Calculated properties

bare rutile SnO2(110), Cl atom (in Cl3Hf; bonded to Hf) of the adsorbed product of the step HfCl4 → HfCl3* + Cl*, coverage 0.78 per nm² | r²SCAN on r²SCAN+rVV10 geometries (remark: the product may have lower forms) | Bader effective charge of chlorine in the ground state -0.58 e | Bader atomic charge q(Cl) in the core-hole final state, hole charge counted 0.13 e | Bader electrons gained by the adsorbate upon core-hole creation (overestimates the charge transfer) 0.29
CsK2 (P63/mmc), r2SCAN-relaxed structure | LAK | specific Sharvin conductance, (0001) plane 0.199 ×10¹⁵ S/m² | specific Sharvin conductance, (10-10) plane 0.191 ×10¹⁵ S/m² | specific Sharvin conductance, (11-20) plane 0.190 ×10¹⁵ S/m² | specific Sharvin conductance, (10-11) plane 0.202 ×10¹⁵ S/m²
TiSi (Pnma), C at a vacancy trap on the Si sublattice | r²SCAN+rVV10 on rescaled r²SCAN geometries (remark: not checked against measurements) | log10 of the vacancy concentration per host atom required to trap 50% of the C at 100 °C -35.7 | log10 of the vacancy concentration per host atom required to trap 50% of the C at 400 °C -20.2 | log10 of the vacancy concentration per host atom required to trap 50% of the C at 800 °C -13.0
amorphous InGaZnO4 (cooled at 3 K/ps), O atom (bonded to 4 In; 2.81 Å from the defect) at an O vacancy (charge 0; the missing O was bonded to 2 In and 1 Zn; nearest metals Zn at 1.6 Å, In at 1.9 Å, In at 1.9 Å, Ga at 3.3 Å and Zn at 3.6 Å) | DFT (r2SCAN) (remark: such values missed their lab check; a learned potential made the glass) | ¹⁷O quadrupole coupling constant (C_Q) 3.22 MHz | EFG tensor asymmetry 0.12
W_3 cluster on the clean TiN(100) surface, best structure from the search, no reaction with the substrate | r²SCAN+rVV10 (remark: this method missed its lab check) | binding energy per atom relative to isolated adatoms (positive = bound) 1.79 eV | detachment energy of one atom to an isolated adatom 2.63 eV | E/atom above the bulk metal 3.29 eV | binding energy per atom relative to free atoms (positive = bound) 5.06 eV
the aqueous equilibrium [TiO2Cl(OH)]²⁻ + Cl⁻ + H⁺ ⇌ [TiOCl2(OH)2]²⁻ | ωB97M-V/C-PCM//B3LYP-D4 with no outer waters and a literature proton hydration energy (remark: not checked against measurements, and ωB97M-V/SMD's mean absolute error on binding constants is 8.1 log units) | log_10 K (25 °C) 17.8
alpha-Al2O3 (R-3c), tungsten at an interstitial site (W(i)), charge +1, spin 1/2, about Ci symmetry, nucleus: Al with 6 O at 1.83 to 1.98 Å, 3.69 Å from the atom with the most spin, mean of 2 alike | hybrid DFT (HSE06) (remark: the sign means little, as η is near 1) | ²⁷Al nuclear quadrupole coupling constant (NQCC) 3.04 MHz | asymmetry parameter of the electric-field-gradient (EFG) tensor 0.91
monoclinic HfO2 (P21/c), Cr on Hf's site, in its lowest form at each charge | hybrid DFT (HSE06) (remark: the supercell may bias an open shell's anisotropy; not checked against measurements) | lowest diagonal component of the elastic dipole tensor in its principal axes, for charge state -1 and a Fermi level at the valence band edge (positive if it swells the crystal) -10.1 eV | median eigenvalue of P_ij for q = -1 and E_F = E_v (positive = lattice expansion) -3.8 eV | elastic dipole tensor, max. principal value (q = -1, E_F at VBM, > 0 for expansion) 1.1 eV
Ru (P63/mmc), H migration by the interstitial mechanism | PBEsol on rescaled r²SCAN geometries (remark: the same calculation in r2SCAN missed its lab check on activation energies) | migration energy E_m along [001] excluding zero-point energy 0.57 eV | diffusion barrier along [001] with r2SCAN zero-point correction 0.62 eV
bare Mo(110), surface Mo atom (bonded to 10 Mo, and to Si of the adsorbate; 0.1 Å above the adsorbate-free surface's top heavy atom; one of 2 alike) beside reacted SiH2I2 (split into Si (on Mo), 2 × H (on Mo) and 2 × I (on Mo)), coverage 0.89 per nm² | RPBE ΔSCF on r²SCAN+rVV10 geometries (remark: its lab check passed, but had no case like this; other products may be lower) | E_B(Mo 3d5/2) (E_F = 0, calibrated to one experimental line) 227.80 eV | ΔBE(Mo 3d5/2) vs. the substrate peak -0.10 eV
Si, substitutional nitrogen impurity (N(Si)), charge state +1, free-carrier scattering neglected, defect concentration 1 × 10²⁰ cm⁻³ | PBEsol (partly with r²SCAN force constants) + T-matrix and Boltzmann transport (remark: the same calculation in r2SCAN missed its lab check on dopants that give free carriers) | phonon thermal conductivity degradation (T = 300 K) 23 % | extra thermal resistivity at T = 300 K 2.3 m K/kW
R3m InGaZnO4 with 11.1% of the Ga atoms replaced by Sn (1.4×10²¹ cm⁻³), crystalline, Ga and Zn in distinct layers, ordered neutral dopants, lattice constants fixed at pristine r2SCAN values, SOC neglected | HSE06 on r²SCAN geometries (remark: not checked against measurements) | number of free electrons donated by each dopant atom 1 | computed energy gap of the pure host crystal 2.995 eV
interstitial O near the a-Al2O3/a-InGaZnO4 interface, 1.5 Å from interface 1 in a-InGaZnO4, bonded to 1 O for q = +2 and to 1 Al + 1 Ga for q = -2 | HISS (remark: one site in one model; includes a wider rearrangement of the stack; not converged with the cell's size; the same calculation in HSE06 missed its lab check) | effective correlation energy U_eff at charge state +1 1.17 eV
hydroxylated α-cristobalite SiO2(101) (single silanols, 4.9 OH/nm²), band of the umbrella of CH3 bonded to C (6 modes per cell) at the reacting site after the step O-H* + Mo(NtBu)2(NMe2)2 → O-Mo(NtBu)2(NMe2)* + HNMe2, 1.6 nm² surface cell | r²SCAN+rVV10 (remark: not checked against measurements; the product may have lower forms) | out-of-plane IR intensity per cell 14 km/mol
OBO adsorbed on Ir(211) | optB88-vdW//rev-vdW-DF2 (remark: the same calculation in rev-vdW-DF2 missed its lab check) | E_form (ref. H2O(g), BH3(g), H2(g)) -3.14 eV
H at the coincidence interface of Mo(001) with TiN(001), most stable site, one solute atom per 0.79 nm², matched at 8:9 surface cells, rotated by 45°, TiN strained by -0.7% and -0.7% | DFT (r2SCAN) (remark: an idealized interface, with no sites tried inside the TiN) | nearest Mo neighbor distance of the H solute 1.99 Å | nearest Ti neighbor distance of the H solute 2.13 Å | Bader charge of solute H -0.50 e | V_Vor(H solute) 9.9 Å^3